When a nanosheet of TiZr₃S₈ is calculated with HSE06 hybrid DFT, the electron affinity is 5.2 eV.

When ZrHf₃Ba₄S₁₂ (P1̄) is calculated with rev-vdW-DF2 (remark: doubtful: it includes the strain energy of another functional's geometry), the energy of mixing from BaZrS3 and BaHfS3 in the Pnma structure is -0.104 meV/atom.

We ran r2SCAN meta-GGA on MoWO₆ (Amm2) and found that its computed smallest direct gap is 1.185 eV.

In the lab, SnIn (phase not stated) shows a band gap of 0 eV (a metal, no gap). When SnIn (I4̄m2) is calculated with optB88-vdW, the computed band gap is 0.0 eV.